Calculated properties

r2SCAN gives Zr migration by the interstitial mechanism in wurtzite GaN (space group P63mc) (path: the lowest for long-range travel within one plane, charge +2) (remark: a rival form or path lies close; a doubtful electronic state; not checked against measurements) a migration volume (positive if pressure raises the barrier) of 0.1 Å^3, a ∂E$_m$/∂ε$_{biax}$ in the (001) plane, tensile strain positive of 87 meV/%, a smallest signed change in migration barrier per unit tensile strain over all orientations, uniaxial stress along [100] of 14 meV/% and a largest (most positive) strain coefficient of the migration energy among orientations, under uniaxial tension along [100] of 60 meV/%.
r2SCAN gives aluminum interstitial migration in diamond-cubic Ge (space group Fd$\bar{3}$m) (path: the lowest for long-range travel, charge +1) (remark: this method missed its lab check) a migration volume (positive if pressure raises the barrier) of 3.5 Å^3, a ∂E$_m$/∂ε$_{biax}$ in the (001) plane, tensile strain positive of -20 meV/%, a smallest signed change in migration barrier per unit tensile strain over all orientations, uniaxial stress along [110] of -25 meV/% and a largest (most positive) strain coefficient of the migration energy among orientations, under uniaxial tension along [110] of 5 meV/%.
r2SCAN predicts that germanium interstitial migration in 2H-AlN (path: the lowest for long-range travel within one plane, charge 0) (remark: a rival form or path lies close; not checked against measurements) has a migration volume (positive if pressure raises the barrier) of -0.3 Å^3, a ∂E$_m$/∂ε$_{biax}$ in the (001) plane, tensile strain positive of 30 meV/%, a smallest signed change in migration barrier per unit tensile strain over all orientations, uniaxial stress along [100] of -83 meV/% and a largest (most positive) strain coefficient of the migration energy among orientations, under uniaxial tension along [100] of 197 meV/%.
r2SCAN predicts that helium interstitial migration in fcc Ir (space group Fm$\bar{3}$m) (path: the lowest for long-range travel) (remark: the same calculation in PBEsol missed its lab check) has a migration volume (positive if pressure raises the barrier) of 0.7 Å^3, a strain derivative of the migration barrier for biaxial strain in the (111) plane (tensile positive), minimum over orientations of -139 meV/%, a strain derivative of the migration barrier for biaxial strain in the (111) plane (tensile positive), maximum over orientations of 93 meV/%, a smallest signed change in migration barrier per unit tensile strain over all orientations, uniaxial stress along [100] of -17 meV/% and a largest (most positive) strain coefficient of the migration energy among orientations, under uniaxial tension along [100] of 14 meV/%.
PBEsol gives diffusion of silver-site gold via silver vacancies in face-centered cubic Ag (path: the lowest for long-range travel) (remark: a rival form or path lies close; this method missed its lab check) a migration volume (positive if pressure raises the barrier) of 3.0 Å^3, a strain derivative of the migration barrier for biaxial strain in the (111) plane (tensile positive), minimum over orientations of -26 meV/%, a strain derivative of the migration barrier for biaxial strain in the (111) plane (tensile positive), maximum over orientations of -24 meV/%, a smallest signed change in migration barrier per unit tensile strain over all orientations, uniaxial stress along [100] of -59 meV/% and a largest (most positive) strain coefficient of the migration energy among orientations, under uniaxial tension along [100] of 25 meV/%.
HSE06 gives boron interstitial migration in beta-Si$_3$N$_4$ (path: the lowest for long-range travel along one line, charge -1) (remark: a rival form or path lies close; not checked against measurements) a migration volume (positive if pressure raises the barrier) of 4.4 Å^3, a ∂E$_m$/∂ε$_{biax}$ in the (001) plane, tensile strain positive of -484 meV/%, a smallest signed change in migration barrier per unit tensile strain over all orientations, uniaxial stress along [100] of -237 meV/% and a largest (most positive) strain coefficient of the migration energy among orientations, under uniaxial tension along [100] of -55 meV/%.
r2SCAN predicts that F migration by the interstitial mechanism in cubic Y2O3 (space group Ia-3) (path: the lowest for long-range travel, charge -1) (remark: a rival form or path lies close; not checked against measurements) has a migration volume (positive if pressure raises the barrier) of 2.8 Å^3, a strain derivative of the migration barrier for biaxial strain in the (001) plane (tensile positive), minimum over orientations of -70 meV/%, a strain derivative of the migration barrier for biaxial strain in the (001) plane (tensile positive), maximum over orientations of 29 meV/%, a smallest signed change in migration barrier per unit tensile strain over all orientations, uniaxial stress along [110] of -70 meV/% and a largest (most positive) strain coefficient of the migration energy among orientations, under uniaxial tension along [110] of 29 meV/%.
r2SCAN gives Pd migration by the interstitial mechanism in α-quartz SiO2 (space group P3221) (path: the lowest for long-range travel along one line, charge +1) (remark: a rival form or path lies close; not checked against measurements) a migration volume (positive if pressure raises the barrier) of 5.5 Å^3.
r2SCAN gives manganese interstitial migration in HfZrO$_4$ (space group Pc) (an ordered alloy, path: the lowest for long-range travel along one line, charge +3) (remark: a rival form or path lies close; not checked against measurements) a migration volume (positive if pressure raises the barrier) of 4.1 Å^3.
PBEsol gives chlorine interstitial migration in 4H-SiC (path: the lowest for long-range travel within one plane, charge -1) (remark: a rival form or path lies close; not checked against measurements) a migration volume (positive if pressure raises the barrier) of 1.3 Å^3, a ∂E$_m$/∂ε$_{biax}$ in the (001) plane, tensile strain positive of -8 meV/%, a smallest signed change in migration barrier per unit tensile strain over all orientations, uniaxial stress along [100] of -21 meV/% and a largest (most positive) strain coefficient of the migration energy among orientations, under uniaxial tension along [100] of 32 meV/%.
PBEsol predicts that Cr migration by the interstitial mechanism in monoclinic HfO2 (space group P21/c) (path: the lowest for long-range travel along one line, charge +3) (remark: a rival form or path lies close; not checked against measurements) has a migration volume (positive if pressure raises the barrier) of 8.0 Å^3.
RPBE gives Nb migration by the vacancy mechanism in fluorite-type CoSi2 (space group Fm-3m) (path: the lowest for long-range travel, on Co's site, paired with a vacancy of Co) (remark: a rival form or path lies close; not checked against measurements) a migration volume (positive if pressure raises the barrier) of 5.9 Å^3, a strain derivative of the migration barrier for biaxial strain in the (001) plane (tensile positive), minimum over orientations of -202 meV/%, a strain derivative of the migration barrier for biaxial strain in the (001) plane (tensile positive), maximum over orientations of 114 meV/%, a smallest signed change in migration barrier per unit tensile strain over all orientations, uniaxial stress along [100] of -114 meV/% and a largest (most positive) strain coefficient of the migration energy among orientations, under uniaxial tension along [100] of 81 meV/%.